PET-OMAD-S+D3(BJ) (machine-learned potential) predicts that Mg<sub>2</sub>ZnO<sub>3</sub> [P-3m1] (ε<sub>biax</sub> = +1.2% in the (0001) plane) has a V/N of 9.4 Å³ per atom. DFT-PBEsol predicts that ordered LuIn<sub>0.5</sub>Ga<sub>0.5</sub>Se<sub>3</sub> [P-6m2] (constrained to the Sc<sub>2</sub>InGaSe<sub>6</sub> lattice) has a ⟨d<sub>NN</sub>⟩ of 2.603 Å and an average of the 6 shortest interatomic distances from the Lu site of 2.810 Å. PET-OMAD-S (machine-learned potential) gives MgPbZr<sub>2</sub>S<sub>6</sub> [Pmm2] (ε<sub>biax</sub> = -1% in the (100) plane) a V/N of 26.9 Å³ per atom. RPBE gives CsCl-type NiAl a DOS near E<sub>F</sub> (about ±0.2 eV) of 0.434 states/eV per atom.